{"compound": "ZrTeS₄", "space_group": "P2/m", "method": "r²SCAN+D3(BJ)", "remark": "doubtful", "me* [m_0]": 0.51}
{"compound": "Fe₄LaCa₃C₄", "space_group": "I4mm", "system": "(100) in-plane biaxial strain of -1.5%", "method": "PBEsol", "remark": "without LO-TO splitting", "highest phonon wavenumber at q = 0 (without LO–TO splitting) [cm^-1]": 631}
{"compound": "CrAg₂O₂", "space_group": "P3̄m1", "method": "PBEsol", "DOS near EF (about ±0.2 eV) [states/eV per atom]": 0.508, "degree of spin polarisation around EF [%]": 87.94, "largest on-site spin moment [Bohr magnetons]": 2.303}
{"compound": "iron(IV) chloride", "space_group": "Cmmm", "method": "r²SCANh", "largest on-site spin moment [Bohr magnetons]": 2.100}
{"compound": "BaMg₂AsBi", "space_group": "P3m1", "method": "PBEsol", "c13 [GPa]": 24.32, "c33 [GPa]": 73.54, "c44 [GPa]": 32.67, "isotropic Poisson ratio (VRH)": 0.229, "polycrystalline P-wave velocity [km/s]": 3.850, "polycrystalline transverse sound velocity [km/s]": 2.283}
{"compound": "Cd₅S₄Te", "space_group": "I4̄", "method": "LDA", "theoretical band gap [eV]": 0.6, "observed": "CdS0.8Te0.2 (alloy): optical gap 2.0 eV (film, direct allowed transition, Tauc plot)"}
{"compound": "AlCuZnHf", "space_group": "F4̄3m", "method": "r2SCAN", "theoretical band gap [eV]": 0.0}
{"compound": "mercury(II) telluride", "space_group": "P4₂/mnm", "method": "PBEsol+SOC", "remark": "doubtful: so small a gap may close between the k-points", "theoretical band gap [eV]": 0.0, "observed": "HgTe (zincblende, F-43m): band gap 0.0 eV (298 K, zero-gap, direct)"}
{"compound": "Ta₂Hf₂CN₃", "space_group": "P4mm", "method": "PET-OMat-S (machine-learned potential)", "c44 [GPa]": 90.64, "isotropic Poisson ratio (VRH)": 0.291, "polycrystalline P-wave velocity [km/s]": 5.638, "polycrystalline transverse sound velocity [km/s]": 3.060, "Debye characteristic temperature from elastic data [K]": 452.2}
{"compound": "ZnTi₂N", "space_group": "Cmcm", "method": "r2SCAN", "unit cell dimension a [Å]": 2.993, "length of lattice vector b [Å]": 16.23, "lattice parameter c [Å]": 4.145, "ρ [g/cm³]": 5.779, "nearest-neighbor distance averaged over all atoms [Å]": 2.165, "mean separation ⟨d⟩ between zinc and its 2 closest neighbors [Å]": 2.451}
{"compound": "Sc3IrIn2Al3", "space_group": "P-62m", "method": "PBEsol", "DOS near EF (about ±0.2 eV) [states/eV per atom]": 0.401, "Voigt–Reuss–Hill shear modulus [GPa]": 58.42, "modulus of elasticity (Hill average) [GPa]": 145.3, "c11 [GPa]": 153.1, "c12 [GPa]": 51.97, "c13 [GPa]": 68.50}
{"compound": "GaGeAs", "space_group": "R3̄m", "system": "in the unit cell of GaGeSb", "method": "PBEsol", "lowest zone-center optical phonon frequency (negative if imaginary) [cm^-1]": 52.77}
{"compound": "YNi2GeAs", "space_group": "I4mm", "system": "on the lattice of YNi2GeP", "method": "HSE06", "lowest zone-center optical phonon frequency (negative if imaginary) [cm^-1]": 97.15}
{"compound": "Zn₂Cd₃Se₂Te₃", "space_group": "Imm2", "system": "(010) in-plane biaxial strain of -1%", "method": "LDA", "volume per atom [Å3/atom]": 28}
{"compound": "Al4BN5", "space_group": "R3m", "method": "HSE06", "volume per atom [Å3/atom]": 10}
{"compound": "Bi₄As₂Se₃", "space_group": "P3̄m1", "system": "uniaxial strain ε = -3% along [11̄00]", "method": "rVV10", "lowest zone-center optical phonon frequency (negative if imaginary) [cm^-1]": -29.90}
{"compound": "Al₃Ag₂Ta", "space_group": "P4mm", "method": "r2SCAN", "volume per atom [Å3/atom]": 17}
{"compound": "HfRh2Ni", "space_group": "P4/mmm", "method": "PBEsol", "K0 [GPa]": 230}
{"compound": "HgCd₃Sb₄P₄", "space_group": "R3m", "method": "SOGGA", "heat of formation [eV/atom]": 0.1}
{"compound": "In₂SrBaO₆", "space_group": "Fm3̄m", "method": "PBEsol", "remark": "doubtful: the cell and its end members may not have kept one structure", "formation energy referenced to the Pm3̄m phases of BaInO₃ and SrInO₃ [meV/atom]": 2.519}
{"compound": "PtFeSi₂", "space_group": "P4/mmm", "method": "LDA", "magnetic moment [μB per atom]": 0.3}
{"compound": "AuHgPd₄Zr₂", "space_group": "Cmmm", "method": "GAM", "volume per atom [Å3/atom]": 18}
{"compound": "W₄Nb₂TaTi", "space_group": "C2/m", "method": "r2SCAN", "volume per atom [Å3/atom]": 17}
{"compound": "AlRh₂Mn", "space_group": "Fm3̄m", "method": "LDA", "remark": "without LO-TO splitting", "highest phonon wavenumber at q = 0 (without LO–TO splitting) [cm^-1]": 313}